DFT results

We ran r²SCAN+rVV10 on monoclinic SSe2 in No. 5 (remark: doubtful: it includes the strain energy of another functional's geometry) and found that its mixing energy relative to Se and S in the P3121 structure is 25.61 meV atom⁻¹.